Crystal & Method & d(Ti-Cl) for the reacting bond of reactant 1 [Å] & Mayer bond order of the first reactant's reacting titanium–chlorine bond & First reactant's Hirshfeld charge on titanium [e] \\
\hline
gas-phase abstraction reaction of Ti(CH$_3$)Cl$_3$ with CH$_3$ to give Ti(CH$_3$)Cl$_2$ and CH$_3$Cl & ωB97X-D3(BJ) & 2.17 & 1.15 & 0.45 \\